Computed values

harmonic transition-state theory on rev-vdW-DF2 run on the reaction AlH2(hfac)* → AlH2* + hfac* on Ru(0001), hfac: hexafluoroacetylacetonate (remark: this method missed its lab check on barriers) finished: log10 of the rate constant of the forward reaction in s⁻¹ at 200 °C = 1.0, log10 of the rate constant of the forward reaction in s⁻¹ at 300 °C = 3.1, log10 of the rate constant of the forward reaction in s⁻¹ at 400 °C = 4.6, log10 of the reverse rate constant in s⁻¹ at 300 °C, per site at unit coverages = 10.4, log10 of the reaction probability per incident gas molecule at 300 °C = 0.0
harmonic transition-state theory on RPBE//rev-vdW-DF2 run on the reaction CH2C* → CHC* + H* on Al-terminated Al3Ti(110) finished: log10 of the rate constant of the forward reaction in s⁻¹ at 200 °C = 0.9, log10 of the rate constant of the forward reaction in s⁻¹ at 300 °C = 3.0, log10 of the rate constant of the forward reaction in s⁻¹ at 400 °C = 4.5, log10 of the reverse rate constant in s⁻¹ at 300 °C, per site at unit coverages = 8.1
harmonic transition-state theory on rev-vdW-DF2 run on surface reaction TiF₃(ads) → TiF₂(ads) + F(ads) on C49-TiSi₂(021) with Si termination (lattice parameters a < c < b) (remark: this method missed its lab check on barriers; the surface itself rearranges) finished: log10 of the rate constant of the forward reaction in s⁻¹ at 200 °C = 5.2, log10 of the rate constant of the forward reaction in s⁻¹ at 300 °C = 6.6, log10 of the rate constant of the forward reaction in s⁻¹ at 400 °C = 7.5, log10 of the reverse rate constant in s⁻¹ at 300 °C, per site at unit coverages = 8.3
harmonic transition-state theory on optB88-vdW//rev-vdW-DF2 run on formation of cyclo[C(CHC)CCCHCH]* and H* from cyclo[C(CHC)CCHCHCH]* on the Rh(211) facet (remark: the same calculation in rev-vdW-DF2 missed its lab check on barriers) finished: log10 of the rate constant of the forward reaction in s⁻¹ at 200 °C = 6.5, log10 of the rate constant of the forward reaction in s⁻¹ at 300 °C = 7.7, log10 of the rate constant of the forward reaction in s⁻¹ at 400 °C = 8.5, log10 of the reverse rate constant in s⁻¹ at 300 °C, per site at unit coverages = 7.8
harmonic transition-state theory on rev-vdW-DF2 run on conversion of the ring species cyclo[C(CCH)CHCHCHCH]* to cyclo[C(CCH)CCHCHCH]* with release of H* onto Al/Ir-terminated IrAl(110) (remark: this method missed its lab check on barriers) finished: log10 of the rate constant of the forward reaction in s⁻¹ at 200 °C = 8.5, log10 of the rate constant of the forward reaction in s⁻¹ at 300 °C = 9.3, log10 of the rate constant of the forward reaction in s⁻¹ at 400 °C = 9.9, log10 of the reverse rate constant in s⁻¹ at 300 °C, per site at unit coverages = 6.9
harmonic transition-state theory on RPBE//rev-vdW-DF2 run on dissociation of adsorbed BNB into adsorbed BN and B on Ir(211) finished: log10 of the rate constant of the forward reaction in s⁻¹ at 200 °C = 0.4, log10 of the rate constant of the forward reaction in s⁻¹ at 300 °C = 2.6, log10 of the rate constant of the forward reaction in s⁻¹ at 400 °C = 4.1, log10 of the reverse rate constant in s⁻¹ at 300 °C, per site at unit coverages = -2.5
harmonic transition-state theory on RPBE//rev-vdW-DF2 run on the reaction CH2OH* → CH2* + OH* on N-terminated ε-TaN(10-11) finished: log10 of the rate constant of the forward reaction in s⁻¹ at 200 °C = 9.3, log10 of the rate constant of the forward reaction in s⁻¹ at 300 °C = 10.0, log10 of the rate constant of the forward reaction in s⁻¹ at 400 °C = 10.5, log10 of the reverse rate constant in s⁻¹ at 300 °C, per site at unit coverages = -8.8
harmonic transition-state theory on r2SCAN+rVV10//rev-vdW-DF2 run on the reaction CH2CO* → CH2* + CO* on Mo(110) (remark: the same calculation in rev-vdW-DF2 missed its lab check on barriers) finished: log10 of the rate constant of the forward reaction in s⁻¹ at 200 °C = 6.3, log10 of the rate constant of the forward reaction in s⁻¹ at 300 °C = 7.5, log10 of the rate constant of the forward reaction in s⁻¹ at 400 °C = 8.3, log10 of the reverse rate constant in s⁻¹ at 300 °C, per site at unit coverages = 3.6, log10 of the reaction probability per incident gas molecule at 300 °C = 0.0